Calculated properties

| Compound | Symmetry | Case | Theory | Remark | Result |
|---|---|---|---|---|---|
| SnZnSe2 | - | 2D slab, two layers, turned 180°, Se over Se | LDA | doubtful | electron affinity χ 6.07 eV |
| TaSSe | - | 2D slab, two layers, turned 180°, Se over S | LDA | - | density of states within about 0.2 eV of the Fermi energy 0.809 states/eV per atom |
| LaCo2Ge2 | I4/mmm | - | vdW-DF-C09 | - | density of states within about 0.4 eV of the Fermi energy 0.870 states/eV per atom |
| SnSiCS | - | 2D slab | LAK | doubtful: it includes the strain energy of another functional's geometry | formation energy per atom 0.34 eV atom⁻¹ |
| InSe | - | 2D slab, two layers, parallel, Se over a hollow | PBE+D3(BJ) | - | VBM depth below vacuum 5.63 eV |
| TaS2 | - | 2D slab | r²SCAN | - | density of states within about 0.2 eV of the Fermi energy 0.520 states/eV per atom |
| KTlPb2I6 | C2/m | 2 + 2 superlattice | LDA | - | calculated band gap 2.06 eV |
| WSe2 | - | sheet, two layers, turned 180°, Se over a hollow | GGA-PBE | - | electron affinity χ 3.53 eV |
| ThNBr | P4/nmm | - | r²SCAN | - | formation energy per atom -2.30 eV atom⁻¹ |
| SnGeTeSe | Pm | - | rev-vdW-DF2 | - | formation energy per atom -0.24 eV atom⁻¹ |
| Bi2Te3 | - | 2D slab, two layers, parallel, Te over a deeper Te | HSE | - | VBM depth below vacuum 5.22 eV |
| tetragonal BaO2 | I4/mmm | - | r²SCAN | - | direction-averaged hole mass mh (harmonic mean) 2.892 m0 |